Computed values

| Compound | System | Functional | Remark | Result |
|---|---|---|---|---|
| the reaction cyclo[CH2CH2CH2CH2CH]* → cyclo[CH2CH2CH2CHCH]* + H* on Si-terminated C49-TiSi2(021) (axes a < c < b) | - | harmonic transition-state theory on RPBE//rev-vdW-DF2 | the barrier may be too low, as DFT didn't follow the whole path | log10 of the forward rate constant in s⁻¹ (200 °C) -3.5; log10 of the forward rate constant in s⁻¹ (300 °C) -0.8; log10 of the forward rate constant in s⁻¹ (400 °C) 1.2; log10 of the backward rate constant in s⁻¹ (300 °C, per site at unit coverages) 1.4 |
| B2 RhMg | at the r2SCAN equilibrium geometry | PBEsol + Boltzmann transport with a constant mean free path | not checked against measurements | transverse orbital magnetoresistance Δρ/ρ (averaged over three axes, with field times mean free path at 100 T nm) 0.37 %; transverse orbital magnetoresistance Δρ/ρ (averaged over three axes, with field times mean free path at 1000 T nm) 18 %; longitudinal orbital magnetoresistance Δρ/ρ (averaged over three axes, with field times mean free path at 100 T nm) 0.061 %; longitudinal orbital magnetoresistance Δρ/ρ (averaged over three axes, with field times mean free path at 1000 T nm) 2.0 % |
| deprotonation of [Sc(OH)₃(H₂O)₃] to [Sc(OH)₄(H₂O)₂]⁻ and H⁺ in aqueous solution | - | PBE0-D3(BJ)/SMD//B3LYP-D4 with no outer waters and a literature proton hydration energy | the same calculation in ωB97M-V/SMD missed its lab check; the method's mean absolute error on like measurements is 4.1 log units | pKa at 25 °C 14.8 |
| F solute at the Σ3 (111)[11̄0] STGB in fcc Cu | 0.66 nm² per solute atom | DFT (PBEsol) | only its sign in r2SCAN was checked against measurements | Rice-Wang change in the work of separation per solute atom (negative if embrittling) (solute left where the cleavage finds it) -1.75 eV |